crystal & case & functional & remark & result \\
\hline
amorphous In-Ga-Zn oxide (In:Ga:Zn = 1:3:2) & O atom (bonded to 3 Ga and 1 Zn; 3.21 Å from the defect) at interstitial H (charge +1; as a hydroxyl; nearest metals Zn at 2.4 Å, Zn at 2.5 Å, In at 2.6 Å, Ga at 2.6 Å and In at 2.7 Å) & LAK on r2SCAN geometries & such values missed their lab check; a learned potential made the glass & quadrupole coupling C_Q of ¹⁷O 1.95 MHz \\
amorphous Si3N4 with 4.3 NH2 and 4.3 NH per nm² & reaction [C2H3O2]* + MoO2Cl2 → Cl* + [C2H3O2]MoO2Cl at a full inhibitor layer of acetic acid (bound by AcOH + NH2* → C2H3O2* + NH3; 4.3 per nm²), less one molecule per cell,, 1.16 nm² cell & optB88-vdW//r2SCAN+rVV10 & not checked against measurements; its edge-sharing tetrahedra may be unusually reactive; one patch of a glass that a learned potential made; the slab has a lower form & reaction energy (from the separated reactants to the adsorbed products) -0.11 eV; reaction energy (from the separated reactants to the separated products) 0.29 eV \\
OH/PtSi(011), Si-terminated (axes b < a < c) & in-plane cell area 1.58 nm² & rev-vdW-DF2 & the surface itself rearranges; lies above a mixture of thinner and denser layers in rev-vdW-DF2; may be far too high, as forms that rebuild the surface were set aside & work function (10.8 per nm²) 4.49 eV; mean Bader charge per adsorbate (10.8 per nm²) -0.79 e; work function (12.0 per nm²) 5.03 eV; mean Bader charge per adsorbate (12.0 per nm²) -0.77 e \\
gaseous IrCl2(OH) & name: dichloro(hydroxo)iridium & ωB97M-V//ωB97X-D3(BJ) & a ground state's spin is unsure & ground-state spin multiplicity 1 \\
gaseous MoF3 & name: molybdenum trifluoride & binary-encounter-Bethe (BEB) theory on Hartree-Fock orbitals with an ωB97M-V threshold & not checked against measurements; Hartree-Fock's electronic state may differ from DFT's & electron-impact ionization rate coefficient (Maxwellian electrons, kT = 2 eV) 6.4e-17 m³/s; electron-impact ionization rate coefficient (Maxwellian electrons, kT = 3 eV) 5.8e-16 m³/s; electron-impact ionization rate coefficient (Maxwellian electrons, kT = 5 eV) 4.6e-15 m³/s; electron-impact ionization rate coefficient (Maxwellian electrons, kT = 10 eV) 3.1e-14 m³/s \\
gas-phase dissociation SeMe(SiH3)⁺ → Se(SiH3)⁺ + CH3 & - & ωB97M-V//ωB97X-D3(BJ) & not checked against measurements & dissociation energy at 0 K 3.21 eV \\
alpha-TiCr$_2$ & - & HSE06 & not checked against measurements; this method has a lower state, which isn't used & product ρλ of resistivity and mean free path (constant mean free path) 13.5 ×10⁻¹⁶ Ω m² \\
hydroxylated anatase TiO2(001), with 4.7 terminal OH per nm² & reaction O-H* + SiMe3(NMe2) → O-SiMe3* + HNMe2 (first ligand exchange), 1.28 nm² cell & r2SCAN+rVV10 & - & zero-point correction to the reaction energy (from the separated reactants to the separated products) 0.05 eV \\